With HSE06, we obtain for a substitutional O on the site of a threefold N with two Si and one Ga neighbours, near the Si3N4/polar Al0.25Ga0.75N interface (1.3 Å into the amorphous Si3N4 from interface 1, the metal face, (0001), of Al0.25Ga0.75N against Si3N4) (remark: one site in one model; not checked against measurements) a passivation energy with atoms taken from or released to O2 and N2 molecules, E_F at mid-gap of Al0.25Ga0.75N (negative exothermic) of -3.32 eV.